Compound, Space group, Functional, Result
MgSiN2, "P-6m2, No. 187", DFT (r2SCAN), cell volume per atom 13.0 Å^3/atom
H2MnO2, "C2/m, No. 12", DFT-LDA, net magnetic moment μ 0.00 μ_B/atom